First-principles data

## *NH3 + *O → *NH2 + *OH on Rh(211)
harmonic transition-state theory on r²SCAN+rVV10//rev-vdW-DF2 results
remark: the same calculation in rev-vdW-DF2 missed its lab check on barriers; a lower minimum lies just before the saddle; the slab's lower magnetic state isn't used
log10 of the forward rate coefficient in s⁻¹ per surface site at 200 °C, for unit coverages of the reactants: 5.2
log10 of the forward rate coefficient in s⁻¹ per surface site at 300 °C, for unit coverages of the reactants: 6.4
log10 of the forward rate coefficient in s⁻¹ per surface site at 400 °C, for unit coverages of the reactants: 7.2

## formation of CH4* and Al* from Al(CH3)* and H* on Mo(111)
harmonic transition-state theory on rev-vdW-DF2 results
remark: this method missed its lab check on barriers
log10 of the forward rate coefficient in s⁻¹ per surface site at 200 °C, for unit coverages of the reactants: 4.4
log10 of the forward rate coefficient in s⁻¹ per surface site at 300 °C, for unit coverages of the reactants: 6.0
log10 of the forward rate coefficient in s⁻¹ per surface site at 400 °C, for unit coverages of the reactants: 7.1
log10(k_rev/s⁻¹) at 300 °C, per site at unit coverages: 6.5

## reaction Ru(CH2CHCH2)(CH2CCH2)(cod)* → Ru(CH2CHCH2)(cod)* + CH2CCH2* on Ru(0001), cod: 1,5-cyclooctadiene
harmonic transition-state theory on optB88-vdW//rev-vdW-DF2 results
remark: the same calculation in rev-vdW-DF2 missed its lab check on barriers; a bond is so stretched that an adsorbate may be little more than its pieces; the barrier may be far too high, as the path may not begin at the reactant's lowest pose
base-10 logarithm of the forward reaction rate constant in s⁻¹ at 200 °C: 8.9
base-10 logarithm of the forward reaction rate constant in s⁻¹ at 300 °C: 9.6
base-10 logarithm of the forward reaction rate constant in s⁻¹ at 400 °C: 10.1

## the reaction NH3* → NH2* + H* on Co/Si-terminated CoSi2(110)
harmonic transition-state theory on rev-vdW-DF2 results
remark: this method missed its lab check on barriers
base-10 logarithm of the forward reaction rate constant in s⁻¹ at 200 °C: 3.1
base-10 logarithm of the forward reaction rate constant in s⁻¹ at 300 °C: 4.7
base-10 logarithm of the forward reaction rate constant in s⁻¹ at 400 °C: 5.8
log10(k_rev/s⁻¹) at 300 °C, per site at unit coverages: 2.3
log10 of the reactive sticking coefficient at 300 °C: -2.5